Calculated properties

At the PBEsol ΔSCF on r2SCAN+rVV10 geometries level, a surface Ni atom (bonded to 4 Si, and to C and Co of the adsorbate; level with the adsorbate-free surface's top heavy atom) beside intact adsorbed CoCp(CO)2 on bare NiSi(010), in the setting Pnma, whose b is the shortest axis (coverage 0.89 per nm²) (remark: its lab check passed, but had no case like this; the thin slab distorts; the surface is metastable, as it has a lower form; partly dissociated, with a bond stretched by over 18%; a bond of the surface opens) shows a core-level Ni 2p3/2 binding-energy shift (relative to the substrate's own line) of -0.21 eV.